rev-vdW-DF2 gives the CCHCHC adsorbate on Ru(0001) a shortest C-Ru distance (adsorbate C, surface Ru) of 2.01 Å, a r_max(C–C), adsorbate-internal bonds of 1.47 Å and a carbon–hydrogen bond length in the adsorbate of 1.09 Å.